First-principles data

At the PBEsol level, a zinc-for-sodium substitution ($\mathrm{Zn_{Na}}$) (site 1 of 2) in weberite Na$_2$NiGaF$_7$ (1-in-8 replacement) (remark: not the ground state) shows a total spin magnetic moment of the cell of 7 μ_B and a highest spin moment of any atom of 1.554 μ_B. At the vdW-DF-C09 level, the (11$\bar{2}$0) V$_4$AuSiC$_2$ surface [P$\bar{6}$m2] (7.3 Å thick layer) shows a work function Φ of 3.99 eV. According to vdW-DF-cx, the neutral oxygen vacancy ($\mathrm{V_{O}}$) (4-fold site) in LiRuBi$_2$O$_6$ [P2$_1$/c] (supercell of 40 atoms) (remark: not the ground state; doubtful: the moment doesn't fit the electron count, so bands are partly filled on this k-mesh) has a total spin magnetic moment of the cell of 8.203 μ_B and a highest spin moment of any atom of 1.549 μ_B. At the r2SCAN level, a germanium-for-silicon substitution ($\mathrm{Ge_{Si}}$) in FeAl$_6$Si$_2$ [P$\bar{6}$2m] (1-in-6 replacement) shows a N(E) within ~0.4 eV of E$_F$ of 0.345 states/eV per atom. According to mTASK, the (11$\bar{2}$0) KSrSb surface [P6$_3$/mmc] (11.5 Å thick layer) has an ionization potential (IP) of 2.32 eV. According to mTASK, the (010) Pb$_2$HgS$_3$ surface [C2/m] (14.8 Å thick layer) has an ionization potential (IP) of 5.01 eV. At the vdW-DF-C09 level, the (110) MgLaYAg surface [P4mm] (5.3 Å thick layer) shows a work function Φ of 3.05 eV. At the HSE06 level, the neutral selenium self-interstitial ($\mathrm{Se_{i}}$) in ZnIn$_3$AsSe$_4$ [P1] (supercell of 36 atoms) shows a calculated max. energy gap near E$_F$ of 1.404 eV and a calculated energy gap between occupied and unoccupied states of 1.404 eV. At the r2SCAN level, the (110) TiRuRhAl surface [F$\bar{4}$3m] (8.5 Å thick layer) shows a mean NN distance of 2.544 Å, a height difference between the highest and lowest nuclei in the film of 6.587 Å and a separation of the closest pair of atoms of 2.485 Å. At the PBEsol level, a neutral Ge vacancy in La3CrAl3Ge2 [P31m] (27-atom cell) shows a N(E) within ~0.4 eV of E$_F$ of 0.546 states/eV per atom, a spin polarization near E$_F$ of -4.34 %, a total spin magnetic moment of the cell of 8.074 μ_B and a highest spin moment of any atom of 2.709 μ_B. According to r2SCAN, a manganese-for-iron substitution ($\mathrm{Mn_{Fe}}$) in FeAl$_2$ [Fddd] (1-in-16 replacement) (remark: doubtful) has a cell length a of 4.663 Å, a lattice constant b of 7.821 Å, a cell length c of 8.628 Å, a mean dopant–neighbour distance over the 10 closest atoms of 2.604 Å and a volumetric strain based on volume per atom of 4.560 %. According to r2SCAN+D3(BJ), a neutral Al-on-Pt antisite in Pt2CuAl6 [Immm] (36-atom cell) has a N(E) within ~0.4 eV of E$_F$ of 0.340 states/eV per atom.